[LDA] Pt₄Cu₅Ge (platinum copper germanide) (P1̄) (remark: doubtful: it includes the strain energy of another functional's geometry): E_form = -0.2 eV per atom
[MS1] Ba3Cu2Si4 (C2/m), neutral Si-on-Cu antisite, 27-atom cell, from the pure elements (remark: doubtful: it includes the strain energy of another functional's geometry): defect formation enthalpy ΔHf = -0.6 eV
[MS1] Hf₂Si (hafnium silicide) (I4/mcm), scandium-on-hafnium substitution (Sc_Hf), 1 in 16: mean density of states in a window of roughly ±0.4 eV centred on EF = 0.512 states/eV per atom
[rev-vdW-DF2] HfAuAg (P4/nmm), (100) surface, 10.3 Å film (remark: doubtful): mean density of states in a window of roughly ±0.2 eV centred on EF = 0.519 states/eV per atom